{"formula": "Rb2LaOsO6", "sg": "Fm-3m", "xc": "MACE-MPA-0 (machine-learned potential)", "remark": "without LO-TO splitting", "highest-frequency Γ mode without LO–TO splitting [cm-1]": 760}